First-principles data

According to r2SCAN+rVV10, the reaction S-S + CH3OH → S-OCH3 + H-S of one molecule with one S-S bond in amorphous GeS2 network (at one 2.06 Å bond picked for a low transition state, with the attacked S bonded to 1 S and 1 Ge, and the leaving S to 1 S and 1 Ge at an angle of 93° to the bond, before the molecule comes) (remark: a learned potential made the glass) has a Bader effective charge of the S being attacked of -0.32 e and a leaving S Bader charge of -0.32 e.